Crystal & Space group & Method & Result & observed \\
\hline
rhombohedral lanthanum tungsten nitride & - & r2SCAN meta-GGA & crystallographic density Dx 9.34 g cm⁻³; decomposition energy ΔEd (compound minus competing phases) -93 meV per atom; E_coh per atom 6.47 eV per atom & - \\
TlSb & Pm-3m & r²SCAN+rVV10 & crystallographic density Dx 9.50 g cm⁻³; decomposition energy ΔEd (compound minus competing phases) 215 meV per atom; E_coh per atom 2.36 eV per atom; electronic DOS g(EF) 0.57 per eV per atom & - \\
hexagonal SrZnSi & #187 & DFT (PBEsol) & crystallographic density Dx 4.31 g cm⁻³; electronic DOS g(EF) 0.41 per eV per atom & SrZnSi (Ni2In type, P63/mmc): density 4.13 g/cm³ (direct density measurement) \\
KNbMoO6 & R3m & r2SCAN meta-GGA & crystallographic density Dx 4.38 g cm⁻³; decomposition energy ΔEd (compound minus competing phases) 65 meV per atom; E_coh per atom 5.77 eV per atom & - \\
Rb2Ca2W3O12 & P213 & r2SCAN meta-GGA & crystallographic density Dx 4.28 g cm⁻³; decomposition energy ΔEd (compound minus competing phases) 47 meV per atom; E_coh per atom 5.99 eV per atom & - \\
rutile GeO2 & P42/mnm & r2SCAN meta-GGA & crystallographic density Dx 6.22 g cm⁻³; decomposition energy ΔEd (compound minus competing phases) -472 meV per atom; E_coh per atom 5.00 eV per atom & density 6.239 g/cm³ (tetragonal, 298 K), cohesive energy 340.9 kcal/mol (rutile) \\
hexagonal AcCuTl & #187 & DFT (PBE) & crystallographic density Dx 9.88 g cm⁻³; decomposition energy ΔEd (compound minus competing phases) 75 meV per atom; E_coh per atom 3.29 eV per atom; electronic DOS g(EF) 0.79 per eV per atom & - \\
orthorhombic NbWNO₇ & #44 & r2SCAN meta-GGA & crystallographic density Dx 5.46 g cm⁻³; decomposition energy ΔEd (compound minus competing phases) 156 meV per atom; E_coh per atom 5.73 eV per atom & - \\